* AgCl, (001) film, about 8 Å thick, with Rb for the outermost Ag: PBEsol density of states within about 0.2 eV of the Fermi level 0.160 states/eV per atom